Calculated properties

Cu<sub>2</sub>O(100) model of Cu native oxide with 5.6 bridging OH nm⁻² compared with amorphous SiO<sub>2</sub> with 4.1 OH nm⁻², initial uptake of tricarbonyl(trimethylenemethane)ruthenium after the inhibitor trimethoxy(propyl)silane (100 Pa; a full layer wherever it stays), precursor partial pressure 10 Pa
functional: transition-state theory on r2SCAN+rVV10 (no better than guessing on published processes)
remark: this method missed its lab check on sticking probabilities; first steps on ideal surfaces, not a film's selectivity; one patch of a glass that a learned potential made; the limits are for a further step that takes 1 s or no time; the reference surface relaxed to a lower form; the slab has a lower form; this approach missed its lab check on selectivity; uptake on oxidised Cu may be too low
lower-bound log₁₀ uptake-rate ratio, oxidised Cu/SiO<sub>2</sub>, at 150 °C: -3.8
lower-bound log₁₀ uptake-rate ratio, oxidised Cu/SiO<sub>2</sub>, at 250 °C: -3.2
lower-bound log₁₀ uptake-rate ratio, oxidised Cu/SiO<sub>2</sub>, at 350 °C: -2.7
upper bound on log10(r<sub>ox</sub>-Cu/r_SiO<sub>2</sub>) at 150 °C: 0.0
upper bound on log10(r<sub>ox</sub>-Cu/r_SiO<sub>2</sub>) at 250 °C: 1.6
upper bound on log10(r<sub>ox</sub>-Cu/r_SiO<sub>2</sub>) at 350 °C: 3.5